Simulation summary

When a Ga atom (bonded to 4 O; 2.85 Å from the defect) at an O vacancy holding one H (charge +1; as H on metal; the missing O was bonded to 1 In and 2 Zn; nearest metals Zn at 2.0 Å, In at 2.1 Å, Zn at 2.3 Å, Ga at 2.8 Å and Ga at 3.0 Å) in amorphous InGaZnO4 is calculated with DFT (r2SCAN) (remark: such values missed their lab check; a learned potential made the glass), the ⁷¹Ga C_Q is 16.4 MHz and the quadrupolar asymmetry is 0.48.